First-principles data

CaIr3Ge2 in P6/mmm
functional: r2SCAN
worst-axis resistivity scaling figure of merit ρ0 × λ: 31.7 ×10⁻¹⁶ Ω m²

Zr2TiAuC in P4/mmm
functional: r2SCAN
worst-axis resistivity scaling figure of merit ρ0 × λ: 23.7 ×10⁻¹⁶ Ω m²